Relaxed structures from a DFT study of these cases:
- tricarbonyl(trimethylenemethane)ruthenium adsorbed on a full inhibitor layer of (dimethylamino)trimethylsilane (bound by SiMe3(NMe2) → SiC5H14N* + ½ H2; 1.9 per nm²) on bare Ir(111)
- the reaction Ru(tmm)(CO)3 → C7H5O3Ru* + H* (by C-H scission; Ru(tmm)(CO)3 = tricarbonyl(trimethylenemethane)ruthenium) at a full inhibitor layer of (dimethylamino)trimethylsilane (bound by SiMe3(NMe2) → SiC5H14N* + ½ H2; 1.9 per nm²) on bare Ir(111)
- the reaction Ru(tmm)(CO)3 → Ru(tmm)(CO)2* + CO* (Ru(tmm)(CO)3 = tricarbonyl(trimethylenemethane)ruthenium) at a full inhibitor layer of (dimethylamino)trimethylsilane (bound by SiMe3(NMe2) → SiC5H14N* + ½ H2; 1.9 per nm²) on bare Ir(111)
- tricarbonyl(trimethylenemethane)ruthenium adsorbed on a full inhibitor layer of (dimethylamino)trimethylsilane (bound by SiMe3(NMe2) → SiC5H14N* + ½ H2; 1.9 per nm²), less one molecule per cell, on bare Ir(111)
- the reaction Ru(tmm)(CO)3 → C7H5O3Ru* + H* (by C-H scission; Ru(tmm)(CO)3 = tricarbonyl(trimethylenemethane)ruthenium) at a full inhibitor layer of (dimethylamino)trimethylsilane (bound by SiMe3(NMe2) → SiC5H14N* + ½ H2; 1.9 per nm²), less one molecule per cell, on bare Ir(111)

They can include metastable forms and reference structures, such as a clean host or a free molecule. Learned potentials proposed many of the starting structures, and made any amorphous part.

A slab (C17H34Ir100N2O3RuSi2), relaxed in r2SCAN+rVV10 with the first 50 atoms held:
159
Lattice="13.5546 0 0 -6.7773 11.7386 0 0 0 25" pbc="T T F"
Ir 0 1.565 6
Ir 2.711 1.565 6
Ir 5.422 1.565 6
Ir 8.133 1.565 6
Ir 10.844 1.565 6
Ir -1.355 3.913 6
Ir 1.356 3.913 6
Ir 4.066 3.913 6
Ir 6.777 3.913 6
Ir 9.488 3.913 6
Ir -2.711 6.261 6
Ir 0 6.261 6
Ir 2.711 6.261 6
Ir 5.422 6.261 6
Ir 8.133 6.261 6
Ir -4.066 8.608 6
Ir -1.355 8.608 6
Ir 1.356 8.608 6
Ir 4.066 8.608 6
Ir 6.777 8.608 6
Ir -5.422 10.956 6
Ir -2.711 10.956 6
Ir 0 10.956 6
Ir 2.711 10.956 6
Ir 5.422 10.956 6
Ir 1.355 0.783 8.213
Ir 4.066 0.783 8.213
Ir 6.777 0.783 8.213
Ir 9.488 0.783 8.213
Ir 12.199 0.783 8.213
Ir 0 3.13 8.213
Ir 2.711 3.13 8.213
Ir 5.422 3.13 8.213
Ir 8.133 3.13 8.213
Ir 10.844 3.13 8.213
Ir -1.356 5.478 8.213
Ir 1.355 5.478 8.213
Ir 4.066 5.478 8.213
Ir 6.777 5.478 8.213
Ir 9.488 5.478 8.213
Ir -2.711 7.826 8.213
Ir 0 7.826 8.213
Ir 2.711 7.826 8.213
Ir 5.422 7.826 8.213
Ir 8.133 7.826 8.213
Ir -4.066 10.174 8.213
Ir -1.355 10.174 8.213
Ir 1.355 10.174 8.213
Ir 4.066 10.174 8.213
Ir 6.777 10.174 8.213
Ir 2.73 0.007 10.405
Ir 5.416 0.009 10.405
Ir 10.838 0.006 10.392
Ir 1.369 2.338 10.394
Ir 4.06 2.333 10.401
Ir 6.776 2.342 10.382
Ir 9.49 2.342 10.394
Ir 12.192 2.355 10.42
Ir -2.699 4.696 10.407
Ir -0.014 4.683 10.412
Ir 2.719 4.692 10.384
Ir 5.419 4.712 10.408
Ir 8.136 4.702 10.389
Ir 1.358 7.046 10.375
Ir 4.076 7.046 10.428
Ir 6.769 7.04 10.401
Ir -4.061 7.053 10.388
Ir -1.356 7.053 10.39
Ir -5.412 9.381 10.395
Ir -2.703 9.385 10.412
Ir -0.004 9.405 10.424
Ir 2.715 9.386 10.398
Ir 5.416 9.382 10.397
Ir -6.769 11.735 10.38
Ir 1.349 11.729 10.39
Ir -0.009 1.552 12.537
Ir 8.132 1.597 12.541
Ir 1.359 3.936 12.543
Ir 9.482 3.909 12.549
Ir -2.702 6.253 12.539
Ir 0.018 6.256 12.545
Ir 1.365 8.58 12.543
Ir 6.755 8.624 12.545
Ir -5.488 10.977 12.53
Ir 2.711 10.956 12.531
Ir 5.426 10.963 12.536
Ir 5.443 1.61 12.589
Ir 4.066 3.911 12.551
Ir 6.787 3.915 12.55
Ir 2.695 6.249 12.555
Ir 8.142 6.246 12.573
Ir -2.759 10.918 12.603
Ir 10.834 1.544 12.671
Ir -1.366 3.918 12.718
Ir 5.421 6.251 12.724
Ir -1.318 8.572 12.667
Ir 4.067 8.629 12.67
Ir 0.049 10.951 12.673
Ir 2.694 1.586 12.84
Ir -4.064 8.628 12.754
H 9.003 7.393 13.811
C -3.576 9.939 14.294
C 2.635 1.696 14.649
C 0.332 11.065 14.705
Ru 5.36 0.11 14.771
C 10.834 1.259 14.766
C -1.49 8.663 14.778
C 4.078 8.879 14.767
H -4.406 10.447 14.804
H 9.06 4.381 14.894
H 2.261 5.765 14.886
H 11.685 0.627 15.049
N -1.318 3.891 14.975
H 0.8 3.878 14.968
N 5.445 6.228 14.988
H 9.933 0.717 15.077
H 4.397 4.382 15.138
H -0.588 5.865 15.149
H 7.554 6.166 15.071
H -1.968 7.728 15.079
H 3.187 9.435 15.079
H 4.943 9.491 15.053
H 0.047 2.286 15.179
H 6.163 4.245 15.168
H -2.357 5.716 15.167
H 6.866 7.793 15.22
C -2.417 9.762 15.165
H -0.519 8.732 15.272
C -0.028 3.341 15.447
O 1.234 10.756 15.418
C 5.314 4.846 15.509
C -1.427 5.262 15.512
C 6.736 6.746 15.505
Si 10.903 2.842 15.698
Si 4.119 7.292 15.695
O 2.548 1.803 15.802
C 9.326 3.824 15.8
C 2.526 6.329 15.789
H 8.501 3.133 16.002
H 1.711 7.037 15.972
C 5.878 1.282 16.111
C -2.281 10.535 16.338
H 0.065 3.452 16.532
H 9.379 4.538 16.628
H 5.307 4.849 16.606
H -1.408 5.249 16.61
H 2.563 5.621 16.622
H 6.773 6.648 16.594
H -3.158 11.039 16.736
O 6.229 2.018 16.932
H -1.525 10.26 17.065
C 11.377 2.479 17.479
C 4.565 7.651 17.484
H 12.224 1.797 17.566
H 5.406 8.337 17.588
H 10.514 1.99 17.941
H 3.693 8.136 17.936
H 11.591 3.374 18.069
H 4.773 6.754 18.073
